First-principles data

InAgOSe (#25), under 2 GPa pressure
functional: PBE+D3(BJ)
remark: doubtful
average electron speed at the Fermi level: 6.526 10⁵ m/s

hcp palladium, (10-10) in-plane biaxial strain of -2%
functional: PBE
remark: doubtful
average electron speed at the Fermi level: 2.344 10⁵ m/s